formula, space group, case, functional, work function [eV], measured
MoPd7, I4/mmm, (116) surface, DFT (r2SCAN), 4.89, -
DyB2C2, "P4/mbm, no. 127", (101) surface plane, DFT (PBEsol), 2.90, -
Ca3Ag6In5, Immm, (001) surface, DFT (r2SCAN), 3.45, -
low-temperature Sn2Ni3, -, "(001) surface plane, nonmagnetic calculation", DFT (r2SCAN), 4.70, -
Mo2C, "P-31m, no. 162", (0001) surface plane, DFT (r2SCAN), 5.10, Mo2C (phase not stated): work function 4.74 eV
Ti3FeS6, "P-31c, no. 163", (2-1-12) surface plane, DFT (r2SCAN), 5.07, -
CoMn8, "I4/mmm, no. 139", (001) surface plane, DFT (r2SCAN), 3.60, -
CaMg4Ir, Pmma, (100) surface, DFT (PBEsol), 3.20, -